Simulation summary

[r²SCAN] H-LaBO3 [P21/m], self-trapped hole: polaron self-trapping energy = 0.56 eV, energy level above the valence band maximum = 1.82 eV, lattice distortion energy = 1.26 eV
[r²SCAN] LaFe2P2 [I4/mmm], (103) surface plane, terminated by Fe over P: atom-projected moment m of the Fe atoms closest to the surface = 2.55 μB
[r2SCAN with HSE06 band edges] Na2Cu2ZrS4 [C2/m], Zr-on-Cu antisite defect (Zr_Cu), growth conditions most conducive to defect formation (remark: further charges may be stable): defect formation energy E^f for a mid-gap Fermi level = 2.39 eV
[HSE06] β-silicon nitride, defect pair of a Mg dopant on a Si site and a Mg dopant on a Si site (Mg_Si–Mg_Si) (remark: the host may rearrange around Mg_Si–Mg_Si(-1)): M_tot (q = -1) = 1 μB
[r²SCAN] CaAl4S7 [Pmn2_1], small electron polaron: polaron self-trapping energy = 0.13 eV, energy level below the conduction band minimum = 1.87 eV, lattice distortion energy = 1.74 eV
[r²SCAN] wurtzite aluminum nitride [P6_3mc], defect pair of a Ca dopant on an Al site and a Ca dopant on an Al site (Ca_Al–Ca_Al): lowest obtained energy ΔE_min at 4.37 Å defect spacing and charge -2, measured from the closest-pair configuration = -0.34 eV
[r²SCAN] BaCuTeF [P4/nmm], neutral missing Te atom (V_Te), Te-rich chemical potentials: unrelaxed defect formation energy = 3.78 eV, ΔM_tot = 0.0 μB
[r2SCAN+rVV10] BaSrTeSe [R3m], (21-34) surface, ending in BaSrTeSe over BaSrTeSe, from the bulk band edges: ionization potential (IP) = 4.50 eV
[r²SCAN] Cr6C2N [P-31m], (10-10) surface plane, terminated by Cr2N over Cr2C: electron work function = 3.63 eV
[r2SCAN+rVV10] C26H24MnN6O2S2 [P-1], (001) surface plane, terminated by a half-occupied layer of Mn over H, CN, N, C, C2H and HN: atom-projected moment m of the Mn atoms closest to the surface = 3.80 μB
[r2SCAN with HSE06 band edges] Sr2ZnO3 [Pnma], Sr-on-Zn antisite defect (Sr_Zn): no. of unpaired e⁻ (charge +1) = 1, no. of unpaired e⁻ (charge 0) = 0.00
[r2SCAN with HSE06 band edges] Cd2ZnS3 [Imm2], Cd vacancy, in the growth that favours it most (remark: further charges may be stable): formation energy at the VBM for charge state +4 = 1.46 eV, formation energy at the VBM for charge state +2 = 1.18 eV, formation energy at the VBM for charge state +1 = 2.16 eV, formation energy at the VBM for charge state 0 = 2.60 eV, formation energy at the VBM for charge state -1 = 3.22 eV, formation energy at the VBM for charge state -2 = 4.41 eV